orthorhombic In₂AlSb₃ (C222₁, orthorhombic) / HSE06 (remark: doubtful: it includes the strain energy of another functional's geometry) / total-energy difference E − E(ordered I4̄m2): -4.980 meV atom⁻¹
orthorhombic In₃P₂Sb (C222, orthorhombic) / PBE / total-energy difference E − E(ordered I4̄m2): -0.209 meV atom⁻¹
orthorhombic YSc₂InN₄ (Cccm, orthorhombic) / PBE (remark: doubtful: it includes the strain energy of another functional's geometry) / total-energy difference E − E(ordered I4̄m2): -7.593 meV atom⁻¹
orthorhombic Ga₃PSb₂ (C222₁, orthorhombic) / PBEsol (remark: doubtful: it includes the strain energy of another functional's geometry) / total-energy difference E − E(ordered I4̄m2): -22.93 meV atom⁻¹
GeSc2Te4 (Cccm) / PBEsol / total-energy difference E − E(ordered I4̄m2): 12.90 meV atom⁻¹
orthorhombic In₃P₂As (C222, orthorhombic) / PBE / total-energy difference E − E(ordered I4̄m2): -0.216 meV atom⁻¹
orthorhombic Hg₃SeTe₂ (C222, orthorhombic) / HSE06 (remark: doubtful: it includes the strain energy of another functional's geometry) / total-energy difference E − E(ordered I4̄m2): -0.603 meV atom⁻¹
InGa2N3 (C2221) / RPBE (remark: doubtful: it includes the strain energy of another functional's geometry) / total-energy difference E − E(ordered I4̄m2): -8.742 meV atom⁻¹
In2GaSb3 (C2221) / PBE+D3 / total-energy difference E − E(ordered I4̄m2): -6.599 meV atom⁻¹